Compound  Space group  System  Theory  Remark  Result
Fe2P2S3Se3  Cm  -  LDA  -  density of states within about 0.2 eV of the Fermi level 0.699 states/eV per atom; spin polarisation near the Fermi level -50.75 %; largest spin moment on one atom 3.139 μB
MoTiN₂  P3̄m1  -  r²SCAN+SOC  doubtful  density of states within about 0.2 eV of the Fermi level 0.273 states/eV per atom
(110)-oriented B2 AuLu surface  Pm3̄m  film thickness 14.8 Å  WC  doubtful  density of states within about 0.2 eV of the Fermi level 0.667 states/eV per atom
(110)-oriented γ-titanium monoaluminide surface  -  film thickness 12.0 Å  WC  -  density of states within about 0.2 eV of the Fermi level 0.945 states/eV per atom
ordered WSe₀.₅Te₁.₅  Pm  2D sheet, layer count 2  PBE+D3(BJ)  doubtful  density of states within about 0.2 eV of the Fermi level 0.171 states/eV per atom
(110)-oriented NbTiSi₄ surface  F222  film thickness 6.2 Å  PBE  -  density of states within about 0.2 eV of the Fermi level 0.649 states/eV per atom
Hf₂CO  R3̄m  -  LDA  -  density of states within about 0.2 eV of the Fermi level 0.263 states/eV per atom; mean Fermi velocity 6.855 10⁵ m/s
ZrSi2  Cmcm  (001) surface, 9.1 Å film  r²SCAN+rVV10  doubtful  density of states within about 0.2 eV of the Fermi level 0.308 states/eV per atom
Au6Cu  R-3m  (11-20) surface, 5.8 Å film  PBE  doubtful  density of states within about 0.2 eV of the Fermi level 0.292 states/eV per atom
(100)-oriented RhRu surface  C2  film thickness 5.7 Å  PBEsol  -  density of states within about 0.2 eV of the Fermi level 1.321 states/eV per atom
(100)-oriented rutile rhodium(IV) oxide surface  -  film thickness 4.5 Å  PBE  -  density of states within about 0.2 eV of the Fermi level 1.062 states/eV per atom
face-centered cubic aluminium  -  -  r²SCAN+D3(BJ)  -  density of states within about 0.2 eV of the Fermi level 0.361 states/eV per atom; mean Fermi velocity 15.38 10⁵ m/s
Nb  Im-3m  (110) surface, 18.5 Å film  PBE  -  density of states within about 0.2 eV of the Fermi level 1.375 states/eV per atom
MgSnAs2  R3m  -  RPBE  doubtful  density of states within about 0.2 eV of the Fermi level 0.081 states/eV per atom
(001)-oriented PtCoFe₂ surface  Cmcm  film thickness 8.1 Å  r2SCAN  -  density of states within about 0.2 eV of the Fermi level 0.622 states/eV per atom; spin polarisation near the Fermi level -60.80 %; largest spin moment on one atom 3.232 μB
(0001)-oriented Zr₃N₂ surface  R3̄c  film thickness 10.4 Å  PBE  -  density of states within about 0.2 eV of the Fermi level 0.743 states/eV per atom
SnCuP₂  I4̄2d  -  LDA  -  density of states within about 0.2 eV of the Fermi level 0.512 states/eV per atom
(112̄0)-oriented WHfC surface  P3m1  film thickness 4.7 Å  PBE  -  density of states within about 0.2 eV of the Fermi level 0.582 states/eV per atom
(110)-oriented Ru₂TaTi surface  Fm3̄m  film thickness 8.8 Å  PBEsol  doubtful  density of states within about 0.2 eV of the Fermi level 0.718 states/eV per atom
(112̄0)-oriented delta′-niobium mononitride surface  -  film thickness 4.4 Å  PBEsol  -  density of states within about 0.2 eV of the Fermi level 0.757 states/eV per atom
(101̄0)-oriented VRu₃Zr₃Si₂ surface  P6̄2m  film thickness 11.5 Å  r2SCAN  -  density of states within about 0.2 eV of the Fermi level 0.777 states/eV per atom
MoWTaS₆  Cm  2D sheet, 1 ML  r²SCAN+D3(BJ)  -  density of states within about 0.2 eV of the Fermi level 0.282 states/eV per atom
(001)-oriented MoPt2-type Ni₂V surface  -  film thickness 7.5 Å  r2SCAN  -  density of states within about 0.2 eV of the Fermi level 1.370 states/eV per atom
(100)-oriented MoWTa surface  Fmm2  film thickness 7.9 Å  PBEsol  -  density of states within about 0.2 eV of the Fermi level 0.982 states/eV per atom